Computed values

- rhombohedral YBiSe<sub>3</sub> (space group R3m): HSE06 theoretical smallest direct band-gap energy E<sub>g</sub>,dir 1.57 eV, theoretical band gap with SOC 0.72 eV, theoretical minimum vertical band gap in the presence of SOC 0.72 eV
- rhombohedral Sr<sub>4</sub>N<sub>2</sub>HBr (space group R-3m): r2SCAN theoretical smallest direct band-gap energy E<sub>g</sub>,dir 2.27 eV
- cubic Cs<sub>2</sub>PtH<sub>6</sub> (space group Fm-3m): HSE06 theoretical smallest direct band-gap energy E<sub>g</sub>,dir 4.89 eV, theoretical band gap with SOC 4.77 eV, theoretical minimum vertical band gap in the presence of SOC 4.77 eV
- tetragonal Fr<sub>3</sub>Sn<sub>2</sub>Br<sub>7</sub> (space group I4/mmm): r²SCAN+rVV10 theoretical smallest direct band-gap energy E<sub>g</sub>,dir 1.03 eV, theoretical band gap with SOC 0.83 eV, theoretical minimum vertical band gap in the presence of SOC 0.83 eV
- monoclinic C<sub>6</sub>H<sub>8</sub>I<sub>4</sub>N<sub>4</sub>Pb (space group C2/c): r²SCAN+rVV10 theoretical smallest direct band-gap energy E<sub>g</sub>,dir 1.94 eV, theoretical band gap with SOC 1.32 eV
- VMoF6 (space group Fm-3m): HSE06 theoretical smallest direct band-gap energy E<sub>g</sub>,dir 3.65 eV
- triclinic InCr(BF<sub>4</sub>)F<sub>2</sub> (space group P1): GW (G0W0@r²SCAN) theoretical smallest direct band-gap energy E<sub>g</sub>,dir 5.21 eV, theoretical band gap with SOC 5.06 eV, magnitude of the valence-band-edge exchange splitting 1.46 eV, magnitude of the conduction-band-edge exchange splitting 0.00 eV, Z factor at the valence band edge 0.73, Z<sub>CBM</sub> 0.80
- BiO(NO3) (space group Aem2): HSE06 theoretical smallest direct band-gap energy E<sub>g</sub>,dir 4.41 eV, theoretical band gap with SOC 3.68 eV, theoretical minimum vertical band gap in the presence of SOC 3.96 eV
- BaCa2SnBr8 (space group P2/m): HSE06 theoretical smallest direct band-gap energy E<sub>g</sub>,dir 3.94 eV, theoretical band gap with SOC 3.83 eV, theoretical minimum vertical band gap in the presence of SOC 3.85 eV
- tetragonal Sr<sub>2</sub>CuF<sub>6</sub> (space group I4/mmm): HSE06 theoretical smallest direct band-gap energy E<sub>g</sub>,dir 4.24 eV
- monoclinic HgAuBr<sub>4</sub> (space group C2/c): HSE06 theoretical smallest direct band-gap energy E<sub>g</sub>,dir 1.45 eV
- orthorhombic Ba<sub>3</sub>SrBi<sub>2</sub>S (space group Immm): HSE06 theoretical smallest direct band-gap energy E<sub>g</sub>,dir 1.06 eV, theoretical band gap with SOC 0.54 eV, theoretical minimum vertical band gap in the presence of SOC 0.54 eV
- GaAs (space group P42/mnm): r²SCAN+rVV10 theoretical smallest direct band-gap energy E<sub>g</sub>,dir 1.09 eV [observed: GaAs (sphalerite, F-43m): band gap = 1.43 eV (at Γ)]
- Re4Xe3O10F14 (space group P-1): HSE06 theoretical smallest direct band-gap energy E<sub>g</sub>,dir 3.24 eV, theoretical band gap with SOC 3.21 eV, theoretical minimum vertical band gap in the presence of SOC 3.21 eV
- triclinic SrCaLaSbO<sub>6</sub> (space group P-1): HSE06 theoretical smallest direct band-gap energy E<sub>g</sub>,dir 5.70 eV, theoretical band gap with SOC 5.35 eV, theoretical minimum vertical band gap in the presence of SOC 5.70 eV
- Sr2GeS4 (space group Ama2): HSE06 theoretical smallest direct band-gap energy E<sub>g</sub>,dir 3.75 eV, theoretical band gap with SOC 3.75 eV
- CaV2(HPO4)(PO4)2 (space group P21/c): HSE06 theoretical smallest direct band-gap energy E<sub>g</sub>,dir 2.93 eV
- monoclinic BaP<sub>4</sub>O<sub>11</sub> (space group P2<sub>1</sub>/c): HSE06 theoretical smallest direct band-gap energy E<sub>g</sub>,dir 7.15 eV, theoretical band gap with SOC 7.15 eV
- orthorhombic Li<sub>2</sub>MgN<sub>2</sub>H<sub>2</sub> (space group Pbcn): HSE06 theoretical smallest direct band-gap energy E<sub>g</sub>,dir 3.78 eV, theoretical band gap with SOC 3.78 eV
- trigonal NaPuSnCl<sub>6</sub> (space group P-31c): HSE06 theoretical smallest direct band-gap energy E<sub>g</sub>,dir 3.27 eV
- orthorhombic RbSb<sub>3</sub>Se<sub>5</sub> (space group Pnma): HSE06 theoretical smallest direct band-gap energy E<sub>g</sub>,dir 1.20 eV, theoretical band gap with SOC 1.10 eV, theoretical minimum vertical band gap in the presence of SOC 1.12 eV
- monoclinic Rb<sub>2</sub>CdP<sub>2</sub>S<sub>6</sub> (space group P2<sub>1</sub>/c): HSE06 theoretical smallest direct band-gap energy E<sub>g</sub>,dir 3.97 eV, theoretical band gap with SOC 3.90 eV
- monoclinic KYMgS<sub>3</sub> (space group P2<sub>1</sub>/m): r²SCAN+rVV10 theoretical smallest direct band-gap energy E<sub>g</sub>,dir 3.13 eV
- rhombohedral Ca<sub>2</sub>AgRh<sub>3</sub>O<sub>8</sub> (space group R3m): HSE06 theoretical smallest direct band-gap energy E<sub>g</sub>,dir 0.84 eV
- orthorhombic CmPoCl (space group Pnma): HSE06 theoretical smallest direct band-gap energy E<sub>g</sub>,dir 1.50 eV
- Bi2ZnNiO6 (space group P21/c): HSE06 theoretical smallest direct band-gap energy E<sub>g</sub>,dir 0.79 eV
- BiCo2F9 (space group C2): HSE06 theoretical smallest direct band-gap energy E<sub>g</sub>,dir 3.32 eV, theoretical band gap with SOC 3.28 eV
- rhombohedral Li<sub>6</sub>CrF<sub>12</sub> (space group R-3): HSE06 theoretical smallest direct band-gap energy E<sub>g</sub>,dir 1.36 eV, theoretical band gap with SOC 1.33 eV
- SrAg6F8 (space group R-3): HSE06 theoretical smallest direct band-gap energy E<sub>g</sub>,dir 2.55 eV, theoretical band gap with SOC 2.40 eV
- CsTlAsH (space group P3m1): HSE06 theoretical smallest direct band-gap energy E<sub>g</sub>,dir 1.68 eV, theoretical band gap with SOC 1.19 eV, theoretical minimum vertical band gap in the presence of SOC 1.47 eV
- orthorhombic Cs<sub>2</sub>O<sub>2</sub> (space group Immm): r²SCAN+rVV10 theoretical smallest direct band-gap energy E<sub>g</sub>,dir 2.15 eV
- tetragonal BaMn<sub>2</sub>AsP (space group I4mm): HSE06 theoretical smallest direct band-gap energy E<sub>g</sub>,dir 1.19 eV